First-principles data

Q: What does PBEsol give for InGa₂Al₃P₆ (#156)?
A: The harmonic mean of the directional hole effective masses is 0.364 m0, the Voigt–Reuss–Hill shear modulus is 43.62 GPa, the VRH-averaged elastic modulus E is 111.1 GPa, the elastic constant C11 is 145.0 GPa and the elastic constant C12 is 55.48 GPa.

Q: What does r2SCAN-L give for In₆N₂P₃Sb (#6)?
A: The DOS within ~0.4 eV of EF is 0.090 states/eV per atom.